| Formula | Symmetry | System | Method | Remark | Substitutional energy [eV] |
|---|---|---|---|---|---|
| rhombohedral ordered AlP0.5As0.5 | R3m, #160 | gallium-on-aluminum substitution (next to 4 As), 1 in every 16 substituted | DFT-PBE | - | 0.32 |
| orthorhombic RhIrO4 | Cmmm, #65 | iron-on-rhodium substitution, 1 in every 4 substituted | DFT-PBEsol | - | -1.12 |
| rock-salt HfN | Fm-3m | B substituting for N, 1 in 16 | DFT-r2SCAN | doubtful | 1.52 |
| tetragonal RuCuAl4 | P4/nmm, #129 | platinum-on-ruthenium substitution, 1 in every 4 substituted | DFT-r2SCAN | - | -1.83 |
| cotunnite-type CaH2 | Pnma | La substituting for Ca, 1 in 8 | PET-OMat-S (machine-learned potential) | - | 0.37 |
| orthorhombic gallium mononitride | Cmc2_1, #36 | magnesium-on-gallium substitution, +1.2% (11-20) epitaxial strain, dopant fraction 1/16 | DFT (LDA) | - | 1.09 |
| LaCuOS | P4/nmm | Te substituting for S, 1 in 8 | PET-OMat-S (machine-learned potential) | - | 0.83 |
| 6H-SiC | P63mc | P substituting for C (site 1 of 3), 1 in 24 | SevenNet-l3i5 (machine-learned potential) | - | 1.37 |
| cubic ordered GaAs0.75P0.25 | P-43m, #215 | silicon-on-gallium substitution, 1 in every 16 substituted | PET-OMat-S (machine-learned potential) | - | 0.87 |
| tetragonal Cu3PTe4 | I-42m, #121 | cadmium-on-copper substitution (site 1 of 2), 1 in every 12 substituted | DFT-r2SCAN | - | -0.23 |
| skippenite (Bi2Se2Te) | R-3m, #166 | arsenic-on-tellurium substitution, 1 in every 7 substituted | PBE+D3(BJ) | - | 1.22 |
| trigonal GaB2As3 | P3m1, #156 | silicon-on-boron substitution (site 1 of 2), 1 in every 8 substituted | DFT-PBEsol | - | 0.62 |